Simulation summary

Crystal & Symmetry & Theory & Remark & Result \\
\hline
Zr$_{4}$PtAg & P4/mmm, tetragonal & PET-MAD-S 1.6 (machine-learned potential) & - & elastic constant C44 62.87 GPa; Poisson's ratio (Hill average) 0.332; longitudinal speed of sound in a polycrystal 4.174 km/s; transverse speed of sound in a polycrystal 2.092 km/s; elastic Debye temperature 254.2 K \\
K2TlFeO4 & I-4 & N12 & not the ground state & elastic constant C44 25.61 GPa; largest spin moment on one atom 3.639 μB; Poisson's ratio (Hill average) 0.366; longitudinal speed of sound in a polycrystal 3.624 km/s; transverse speed of sound in a polycrystal 1.664 km/s; elastic Debye temperature 214.9 K \\
Ba$_{5}$Sr$_{2}$Au$_{2}$ & P$\bar{3}$m1, trigonal & PBEsol & - & elastic constant C44 5.74 GPa; Poisson's ratio (Hill average) 0.315; longitudinal speed of sound in a polycrystal 2.027 km/s; transverse speed of sound in a polycrystal 1.052 km/s; elastic Debye temperature 96.00 K \\
AuCu$_{4}$ & I4/m, tetragonal & EAM (force field) & - & elastic constant C44 80.11 GPa; Poisson's ratio (Hill average) 0.387; longitudinal speed of sound in a polycrystal 4.749 km/s; transverse speed of sound in a polycrystal 2.043 km/s; elastic Debye temperature 294.3 K \\
V4WIr5 & P4/mmm & PET-OMat-S (machine-learned potential) & - & elastic constant C44 159.1 GPa; Poisson's ratio (Hill average) 0.288; longitudinal speed of sound in a polycrystal 5.303 km/s; transverse speed of sound in a polycrystal 2.896 km/s; elastic Debye temperature 397.3 K \\
K$_{2}$AsOF$_{5}$ & I4mm, tetragonal & SevenNet-l3i5 (machine-learned potential) & - & elastic constant C44 8.74 GPa; highest zone-centre vibration of the computed cell 843.5 cm⁻¹; Poisson's ratio (Hill average) 0.279; longitudinal speed of sound in a polycrystal 3.021 km/s; transverse speed of sound in a polycrystal 1.673 km/s; elastic Debye temperature 216.4 K \\
Zr$_{2}$TiNbN$_{4}$ & P4mm, tetragonal & MACE-MPA-0 (machine-learned potential) & - & elastic constant C44 73.90 GPa; Poisson's ratio (Hill average) 0.320; longitudinal speed of sound in a polycrystal 7.687 km/s; transverse speed of sound in a polycrystal 3.955 km/s; elastic Debye temperature 586.0 K \\
Li$_{3}$Ba$_{3}$SbBi$_{2}$ & P$\bar{6}$2m, hexagonal & r2SCAN & - & elastic constant C44 25.19 GPa; highest zone-centre vibration of the computed cell 251.4 cm⁻¹; Poisson's ratio (Hill average) 0.262; longitudinal speed of sound in a polycrystal 3.078 km/s; transverse speed of sound in a polycrystal 1.749 km/s; elastic Debye temperature 178.9 K \\